{"formula": "freestanding graphene", "case": "one impact of a neutral 15 eV Ar atom, incident along the normal, on a line that passes 1.10 Å from C at the top and 1.11 Å from C at the top, slab at 0 K, at the moment of the greatest force on the projectile", "xc": "r2SCAN+rVV10 on r2SCAN geometries", "remark": "not checked against measurements; one trajectory, not a mean", "system potential energy measured from that of the unperturbed target and the free projectile [eV]": 9.13}
{"formula": "Si3N4/GaN system (polar GaN orientations)", "case": "Ga atom (bonded to 3 N at 1.92 to 1.93 Å; 2.0 Å from the defect's centre; 5.9 Å into the GaN from the interface at the Ga face (0001) of GaN) at an N vacancy (charge +1; 6.0 Å into the GaN from the interface at the N face (000-1) of GaN) in a stack", "xc": "PBEsol ΔSCF on HSE06 geometries", "remark": "atoms' shifts narrowly missed their lab check; one small model of the interface", "Ga 2p core-level shift (CLS) from the mean binding energy inside the GaN in the absence of the defect [eV]": 0.53, "initial-state term of the Ga 2p XPS chemical shift, measured from the mean peak position within the GaN layer of the defect-free model [eV]": 0.95, "core-hole relaxation part of the Ga 2p chemical shift with respect to the mean line inside the defect-free GaN [eV]": -0.42}
{"formula": "SrZrO3–BaZrO3 perovskite superlattice with (111) orientation", "case": "2 and 2 cation planes in turn, stress-free, space group P-1", "xc": "DFT-PBEsol", "remark": "not checked against measurements; its symmetry isn't settled; a negative frequency is imaginary", "lowest optical phonon frequency at q = 0 (40-atom cell, no non-analytic correction) [1/cm]": -12, "highest Γ-point optical phonon frequency (40-atom cell, without LO-TO splitting) [1/cm]": 785}
{"formula": "bare amorphous Al2O3", "case": "ligand transfer O* + COF2 → O-COF* + F*, which hands F to a top Al atom (originally bonded to 3 O), 1.11 nm² cell", "xc": "HSE06-D3(BJ)//r2SCAN+rVV10", "remark": "not checked against measurements; a halogen has also taken the site of a surface O; one patch of a glass that a learned potential made", "energy change of reaction from isolated reactants to product, best site found [eV]": -3.09}
{"formula": "S substituting for Al at the coincidence interface of IrAl(110) with Ta-terminated WC-type TaN(0001)", "case": "one solute atom per 1.14 nm², matched at 9:16 surface cells, rotated by 5.9°, TaN strained by -0.4% and -4.2%", "xc": "DFT-PBEsol", "remark": "not checked against measurements; an idealized interface, with no sites tried inside the TaN", "solute binding energy at the most stable site relative to a substitutional site in bulk IrAl, negative if bound [eV]": -1.73}
{"formula": "bare W(110) surface", "case": "C atom (bonded to 3 H and Al, and to W of the surface) of intact adsorbed AlMe2(OiPr), coverage 0.88 per nm²", "xc": "r2SCAN+rVV10", "remark": "at best metastable, as a reacted form is lower", "d_min(C–H) [angstrom]": 1.09, "longest C–H bond length [angstrom]": 1.11, "interatomic distance between bonded C and Al atoms [angstrom]": 2.04, "r(C_ads–W_surf) [angstrom]": 2.50, "perpendicular height above the outermost heavy atom of the adsorbate-free substrate [angstrom]": 2.6}
{"formula": "In-Zn-O in the amorphous phase (In:Zn at. ratio 2:1)", "case": "O atom (bonded to 4 In; 3.32 Å from the defect) at an O vacancy (charge 0; the missing O was bonded to 3 In; nearest metals In at 1.6 Å, In at 2.0 Å, In at 2.1 Å, Zn at 3.6 Å and Zn at 3.6 Å)", "xc": "LAK on r2SCAN geometries", "remark": "such values missed their lab check; a learned potential made the glass", "C_Q (e²qQ/h) of ¹⁷O [MHz]": 1.95}
{"formula": "Co(CO) adsorbed on the mixed aluminum/cobalt-terminated (110) face of CoAl already covered with 6.6 Al(CH3) species per square nanometer", "case": "0.91 nm² cell", "xc": "rev-vdW-DF2", "nearest-neighbour Co_ads–Al_surf distance [angstrom]": 2.39, "minimum Co(ads)-Co(surf) bond distance [angstrom]": 2.68, "intramolecular Co–C bond length of the adsorbed species [angstrom]": 1.72, "intramolecular C–O bond length of the adsorbed species [angstrom]": 1.17}